Formula & Symmetry & Case & Functional & Remark & net magnetic moment μ [μB/atom] & experiment \\
\hline
VRhPtZn & I-4m2 & - & AM05 & - & 0.07 & - \\
intermetallic Co₂Fe₃ & C2/m & - & PBEsol & - & 2.22 & - \\
Fe3Si & I4/mmm & - & MVS & - & 1.71 & Fe3Si (DO3, Fm-3m): saturation moment per atom 1.2 μB (extrapolated to 0 K) \\
intermetallic Cu₇Co & Fm-3m & fixed Rh₇Co cell & r2SCAN & - & 0.25 & - \\
CuAu-I-type MnPd & - & -1.5% uniaxial strain parallel to [110] & HSE06 & - & 0.00 & - \\
CuPtF₆ (copper platinum fluoride) & R-3 & +2% strain along the [0001] axis, no transverse cell relaxation & r2SCAN & - & 0.12 & - \\
EuLiSF & P4/nmm & - & PBEsol+SOC & - & 1.74 & - \\
ZrVSe₂Te₂ & P3m1 & - & LDA & - & 0.14 & - \\
ZrScFePd & I4/mmm & - & r2SCAN+SOC & - & 0.19 & - \\
Ca₂Fe₃CoSi₄ (calcium iron cobalt silicide) & C222 & - & PBEsol & - & 0.10 & - \\
intermetallic Ta₅Fe & P4/mmm & (100) plane strained biaxially by -1.2% & HSEsol & - & 0.07 & - \\
intermetallic Mn₃Mo & Immm & - & optB86b-vdW & - & 0.81 & - \\
intermetallic Co₃PtAl₄ & R3 & - & PBEsol & - & 0.09 & - \\
NiGeO₃ & R3c & - & HLE16 & not the ground state & 0.40 & - \\
intermetallic MnPd₂ & Immm & - & r2SCAN & not the ground state & 1.56 & - \\
intermetallic FePdCu₂ & P4mm & +1% uniaxial strain parallel to [100] & LDA & - & 0.74 & - \\
FeN₄ (iron tetranitride) & P-1 & - & TM & - & 0.00 & - \\
intermetallic CoNi₃Pt₂ & P3m1 & - & PBEsol+SOC & - & 0.69 & - \\
SrCo₂As₂ (strontium cobalt arsenide) & I4/mmm & - & LDA & - & 0.22 & - \\
MnCdCl₂ (manganese cadmium chloride) & C2/m & - & HISS & - & 0.00 & - \\
Fe₄CoNiB₄ (iron cobalt nickel boride) & C2/m & - & PBEsol & - & 0.73 & - \\
La₂Mn₂O₃Te₂ & I4/mmm & fixed La₂Mn₂O₃Se₂ cell & PBEsol & - & 0.00 & - \\
intermetallic YMn₂Pb₂ & I4/mmm & - & HISS & not the ground state & 1.70 & - \\
ErVO₄ (erbium orthovanadate) & I4₁/a & - & PBEsol & - & 0.50 & - \\